Simulation summary

We ran ωB97M-V//r2SCAN+rVV10 on the reaction O-H* + O-Ta(NMe2)4* → (O)2Ta(NMe2)3* + HNMe2 (later ligand exchange; following O-H* + Ta(NMe2)5 → O-Ta(NMe2)4* + HNMe2; the grafted Ta is bonded to one O of the surface) on OH-terminated amorphous SiO$_{2}$ (4.1 OH/nm²) (in-plane supercell area 1.45 nm²) (remark: r2SCAN+rVV10 missed its lab check on barriers; one patch of a glass that a learned potential made; the saddle may be that of another motion) and found that its activation barrier (largest rise from a minimum to a saddle) is 0.34 eV, its reverse barrier (largest rise from a minimum to a saddle) is 1.20 eV and its overall barrier (largest rise from any state to a later one, desorption included) is 0.96 eV.